Computed values

Al3GaPBi2Sb (Cm, monoclinic) by GGA-PBEsol -> energy of mixing from Ga4PBi2Sb and Al4PBi2Sb in the I-42m structure 3.098 meV/atom
Al2Ga2PBi2Sb (C2, monoclinic) by HSE (remark: doubtful: it includes the strain energy of another functional's geometry) -> energy of mixing from Ga4PBi2Sb and Al4PBi2Sb in the I-42m structure 2.493 meV/atom